Calculated properties

Formula	Symmetry	System	Theory	Remark	Result
the gas-phase ligand exchange MoCl5 + Al(N(CH3)2)3 → Mo(N(CH3)2)Cl4 + Al(N(CH3)2)2Cl	-	-	transition-state theory with Eckart tunneling on ωB97M-V//ωB97X-D3(BJ)	not checked against measurements; in ωB97M-V at 300 °C it's limited by collisions, so only an upper bound; overstated, as the saddle lies below the reactants	log10 of the reaction probability per collision (100 °C, high-pressure limit) 0.0; log10 of the reaction probability per collision (200 °C, high-pressure limit) 0.0; log10 of the reaction probability per collision (300 °C, high-pressure limit) 0.0; log10 of the reaction probability per collision (400 °C, high-pressure limit) 0.0
hydroxyl-terminated α-Al2O3(0001) at a bridging OH coverage of 15.3 nm⁻²	-	C atom (in a molecule with no bond to the surface; bonded to 3 H and C; one of 4 alike) of intact adsorbed Si(OEt)4, θ = 0.73 nm⁻²	r2SCAN+rVV10	-	bond length C-H 1.09 Å; bond length C-C 1.51 Å; height above the adsorbate-free surface's top heavy atom 3.2 Å
cubic ordered AlSb0.125As0.875	F-43m	Ta substitutional on Al, ordered alloy, 16e site, 4 As neighbours at a mean 2.48 Å	r2SCAN	-	distance from the Ta atom to its nearest neighbour, As (charge +2) 2.49 Å; displacement of the Ta atom from the lattice site (charge +2) 0.05 Å; distance from the Ta atom to its nearest neighbour, As (charge +1) 2.54 Å; displacement of the Ta atom from the lattice site (charge +1) 0.03 Å; distance from the Ta atom to its nearest neighbour, As (charge 0) 2.56 Å; displacement of the Ta atom from the lattice site (charge 0) 0.01 Å
vacuum-separated HfO2 (111) slab containing 10 cation planes and constructed from the non-centrosymmetric orthorhombic structure (space group Pca2_1)	-	polar c axis, OH⁻ groups added to the positive face and H⁺ ions to the negative face, 1 of each per 45 Å² surface cell	one-shot HSE06 on r2SCAN+rVV10 orbitals and geometries	not checked against measurements; sensitive to the arrangement of H; the k-mesh can miss a band edge	ionisation energy (polarization's positive face) 7.29 eV; ionisation energy (polarization's negative face) 6.45 eV; electron affinity (polarization's positive face) 1.91 eV; electron affinity (polarization's negative face) 1.06 eV; computed band gap (counting any surface states) 5.38 eV
pristine RuAl(110)	-	ordered monolayer of the phosphonic acid C12H27O3P (R-PO(OH)2 → RPO3H* + ½ H2, R = dodecyl), areal density 3.19 nm⁻², 2-molecule supercell	optB88-vdW on rev-vdW-DF2 geometries	not checked against measurements; r2SCAN+rVV10's magnetism here may be an artefact	reaction energy per molecule (from the uncoated surface and the gas, negative if favourable) -3.44 eV
ordered Hf0.5Zr0.5O2	Pc	Sr substitutional on Hf, polar orthorhombic phase, Hf and Zr in alternate (001) planes, charge 0, atom: Hf with 8 O at 1.99 to 2.58 Å, 3.7 Å from the defect	PBEsol ΔSCF on r2SCAN geometries	such values missed their lab check, which had only other elements; the frozen core may make Hf's shifts 10 to 20% too large	core-level Hf 4f binding-energy shift (relative to the perfect crystal) 0.11 eV
bare monoclinic ZrO2(001) substrate	-	ordered monolayer of the carboxylic acid C7H6O2 (R-COOH → RCOO* + H*, R = phenyl, H* on a surface anion), areal density 2.48 nm⁻², 2-molecule supercell	optB88-vdW on rev-vdW-DF2 geometries	this kind of calculation missed its lab check; such changes were mostly too negative; the surface may rebuild to a lower form; includes a rearrangement of the surface	change in work function on coating (the step in the vacuum level, with no band bending) -1.82 eV
H at an interstitial site in amorphous In-Sn-Zn oxide (In:Sn:Zn = 1:1:1 at. ratio)	-	q = -1, d(H–Zn) = 1.74 Å, d(H–Sn) = 1.78 Å, d_min(H···O) = 2.44 Å	r2SCAN	a learned potential made the glass; this method's wavenumbers just missed their lab check	highest harmonic wavenumber of H 1704 cm-1; Bader charge of H -0.40 e
pristine Ir(111)	-	B atom (bonded to 3 C, and to 3 Ir of the surface) of intact adsorbed BMe3, θ = 0.98 nm⁻²	RPBE ΔSCF on r2SCAN+rVV10 geometries	not checked against measurements; at best metastable, as a reacted form is lower	core-level B 1s binding-energy shift (relative to B bonded to 3 C in gaseous BMe3, after adding the adsorbate-free surface's work function) -1.43 eV
hexagonal vanadium nitride (VN)	P-6m2	Nb substitutional on vanadium, chemical-potential range limited by precipitation of the pure elements or by vacancies forming spontaneously, without other compounds as competing phases	optB86b-vdW on r2SCAN geometries	not checked against measurements	solution energy (V-rich, Nb from bulk Nb) 0.65 eV; solution energy (N-rich, Nb from bulk Nb) -2.08 eV
tetragonal molybdenum disilicide (MoSi2)	I4/mmm	Rh substitutional on Si	optB86b-vdW on r2SCAN geometries	not checked against measurements; may not be converged with the cell's size	solution energy (against bulk Rh and bulk Si) 2.45 eV
single Mn atom adsorbed on Al(110)	-	-	r2SCAN+rVV10	the adatom is metastable, as it's lower once it enters or rearranges the surface	energy change on exchange with a surface atom -0.517 eV
Si₂Ge≡Ge• centre near the SiO2/relaxed Si0.5Ge0.5(001) interface	-	0.9 Å into the Si0.5Ge0.5 from interface 1, total charge 0, reaction: Ge-H + HF → Ge-F + H2	r2SCAN+rVV10	one path at one site in one model; not checked against measurements	energy of the initial state relative to the neutral passivated site alone and HF in the gas -0.39 eV; energy of the transition state relative to the neutral passivated site alone and HF in the gas 1.39 eV; energy of the final state relative to the neutral passivated site alone and HF in the gas 0.48 eV; reaction energy from separated reactants to separated products -0.43 eV
TiTaN2	I41/amd	Sb on N's site, an ordered alloy	r2SCAN	-	Bader charge of Sb -0.96 e; magnetic moment of Sb 0 μB; relaxation volume 24.2 Å³; shortest Sb-Ti distance 2.43 Å; shortest Sb-Ta distance 2.51 Å; shortest Sb-N distance 2.96 Å
amorphous WO3	-	reaction W-O + HF → W-F + H-O of one molecule with one W-O bond, at one 1.71 Å bond picked for a low transition state, with the attacked W bonded to 5 O, and the leaving O to 1 W, at the transition state	r2SCAN+rVV10	a learned potential made the glass; its cells are open ones, with large voids; the attacked bond doesn't fully break; a higher saddle may lie on the way	distance from the attacked W to the leaving O 1.76 Å; distance from the attacked W to the molecule's F 2.81 Å; distance from the molecule's F to the transferred H 1.01 Å; distance from the leaving O to the transferred H 1.47 Å
Al-Nb co-doped Pbcn HfO2 (6.25 cat.% Al, 6.25 cat.% Nb)	-	epitaxial constraint: polar phase (001), biaxial strain 0%, orientation of lowest energy for this phase, 1 SQS, Hf28Al2Nb2O64	PBEsol	not checked against measurements	energy relative to the polar Pca21 film 55.0 meV per formula unit
hydroxylated hexagonal La2O3(0001), with 10.0 OH per nm²	-	band of the symmetric C-H stretch of CH3 bonded to Si (3 modes per cell) at the reacting site after the step O-H* + SiMe3(NMe2) → O-SiMe3* + HNMe2, 1.2 nm² cell	PBEsol	such values missed their lab check in r2SCAN+rVV10; one of several forms of this termination; the product may have lower forms	harmonic wavenumber (intensity-weighted mean) 2929 cm-1
hydrolysis of SiH(GeH3)(OH)–GeH3 (a cluster mimicking SiGe) at the Si–Ge bond promoted by NH3(aq)	-	explicit solvation by 3 further H2O, 1 mol dm⁻³ etchant, by an associative mechanism	r2SCAN-D4/SMD//B3LYP-D4	this method missed its lab check; the change with temperature is unreliable; ωB97M-V's barriers for Ge and SiGe are far above those from measured etch rates	log10 of the Eyring rate per bond in s⁻¹ (80 °C, 1 mol/L of etchant) 5.5
pristine Co(0001)	-	C atom (bonded to H and 2 C; one of 2 alike) of intact adsorbed CoCp2, θ = 1.19 nm⁻²	RPBE ΔSCF on r2SCAN+rVV10 geometries	its lab check passed, but had no case like this; partly dissociated, with a bond stretched by over 18%; at best metastable, as a reacted form is lower	core-level C 1s binding energy (from the Fermi level, calibrated to one measured line) 284.02 eV
a 2-atom W cluster on α-cristobalite SiO2(101) with 4.9 Si-H per nm²	-	-	r2SCAN+rVV10	this method missed its lab check; reactions weren't searched for, so a lower one may exist	energy of a form that breaks surface bonds, relative to the lowest intact form -2.69 eV
the aqueous oxidation of the Si-H bond of Si(SiH3)3-H (a cluster model of silicon) by HOCl	-	3 further explicit waters, etchant at 1 mol/L, one-step oxidation	PBE0-D3(BJ)/SMD//B3LYP-D4	this method missed its lab check; the change with temperature is unreliable; only the oxidant's O transfer was searched, and its Cl transfer may be much faster	log10 of the Eyring rate per bond in s⁻¹ (80 °C, 1 mol/L of etchant) -5.3
the reaction H2O2* → OOH* + H* on Rh(111) precovered with 1.9 (Cp) per nm²	-	1.57 nm² cell	optB88-vdW//rev-vdW-DF2	the same calculation in rev-vdW-DF2 missed its lab check on clean surfaces' barriers; any barrier to entering the layer is left out; a reactant or product has no intact minimum; further bonds break past the saddle	energy of the transition state relative to the gas-phase reactant -0.20 eV
In vacancy in the interface region of HfO2 on In-terminated InAs(001)	-	6.7 Å into the InAs from interface 2, the lower cation-terminated (001) face of InAs against HfO2, at a site bonded to 4 As, Fermi level at the VBM of InAs, against tetragonal In	r2SCAN	one site in one model; a broken-symmetry spin state; not checked against measurements	formation energy (charge -1) 3.73 eV
tetragonal ditungsten nitride (W2N)	I41/amd	self-supporting film (orientation (001), thickness 0.39 nm), 6 atomic planes thick, symmetric W-terminated slab cut 0.14 Å above the nearest underlying N layer, at 300 K, I ∥ the better-conducting in-plane <100> axis	RPBE on rescaled r2SCAN geometries	not checked against measurements	ballistic conductance per width 4.37 G₀/nm; ballistic conductance per cross-sectional area 0.855 ×10¹⁵ S/m²; ratio to the bulk's ballistic conductance per area 0.969; ratio to the bulk's conductivity (at the same constant relaxation time) 1.25
pristine Cu(111)	-	Br atom (bonded to 3 Cu of the surface; one of 3 alike) of reacted SbBr3 (split into Sb (on Cu) and 3 × Br (on Cu)), θ = 1.14 nm⁻²	RPBE ΔSCF on r2SCAN+rVV10 geometries	its lab check passed, but had no case like this; other products may be lower	core-level Br 3d5/2 binding energy (from the Fermi level, calibrated to one measured line) 68.79 eV
amorphous mixed oxide of indium, gallium and zinc in the atomic proportions 2:3:1	-	Ga atom (bonded to 5 O; 3.34 Å from the defect) at interstitial H (charge -1; as H on metal; nearest metals Ga at 1.7 Å, In at 2.2 Å, Ga at 2.8 Å, Zn at 2.9 Å and In at 3.0 Å)	r2SCAN	such values missed their lab check; a learned potential made the glass; usually not the lowest form at this charge; includes a lasting rearrangement of the glass	quadrupole coupling C_Q of ⁷¹Ga 19.9 MHz; field-gradient asymmetry η 0.48
the reactant complex of the gas-phase ligand exchange Co(tmeda)Cl2 + Al(CH3)3 → Co(tmeda)(CH3)Cl + Al(CH3)2Cl	-	quartet; tmeda: tetramethylethylenediamine	PW6B95-D3(BJ)//ωB97X-D3(BJ)	not checked against measurements	enthalpy at 298 K relative to the separated reactants -74.7 kJ/mol
wz-Al0.67Sc0.33N:Mg,Si with 2.08% Mg and 2.08% Si as percentages of all cation sites	-	σ = 0, single SQS configuration, Al30Sc16SiMgN48	LDA	not checked against measurements	lattice constant a 3.245 Å; lattice constant c 4.927 Å
hydrogen interstitial (H_i) in amorphous In-Ta oxide with In:Ta = 5:1	-	no. of sampled sites that can trap electrons: 12, Fermi level position: CBM	HSE06	a learned potential made the glass; not checked against measurements; single trapped electrons weren't searched, and may be lower in hybrids	share of sites whose stable charge is +1 100 %
gaseous W(CH3)4(OH)2	-	-	ωB97X-D3(BJ)	-	dipole moment 0.84 D
ferroelectric orthorhombic (Pca2_1) HfO2(001) sandwiched between IrAl(110) electrodes under short-circuit conditions	-	8 cation planes thick, CsCl-type IrAl strained to fit the film, abrupt single-domain model, polarization counted from cubic fluorite, polarized from bottom to top, with one O moved from the film's outermost layer into the electrode at the top interface, one per 79 Å², neutral cell, planes counted from the interface that the polarization points away from	r2SCAN+rVV10	not checked against measurements	out-of-plane polar cation-anion offset in cation plane 2 0.27 Å; out-of-plane polar cation-anion offset in cation plane 3 0.29 Å; out-of-plane polar cation-anion offset in cation plane 4 0.29 Å; out-of-plane polar cation-anion offset in cation plane 5 0.30 Å; out-of-plane polar cation-anion offset in cation plane 6 0.30 Å; out-of-plane polar cation-anion offset in cation plane 7 0.31 Å
(0001) surface of β-Si3N4 with NH2 and NH coverages of 6.0 and 6.0 nm⁻²	-	C atom (bonded to H, O and 2 C; one of 4 alike) of intact adsorbed Ti(OiPr)4, θ = 0.67 nm⁻²	r2SCAN ΔSCF on r2SCAN+rVV10 geometries	not checked against measurements	core-level C 1s binding-energy shift (relative to C bonded to H, O and 2 C in gaseous Ti(OiPr)4) -1.33 eV; initial-state part of the C 1s shift (relative to C bonded to H, O and 2 C in gaseous Ti(OiPr)4) -0.49 eV